Computed values

r²SCAN+rVV10 predicts that the etch step H(g) → H (on the site's own Si), with the surface's Ge-Si parted (the first reaction of H• near the Si-Ge dimer bond of (*Ge)2(*GeH)SiH; Ge in place of three of the site's Si neighbours) on silicon (100)-(2×1) with a single hydrogen on each dimer atom (1.18 nm² supercell) has a length of the newly formed Si-H bond in the product of 1.50 angstrom.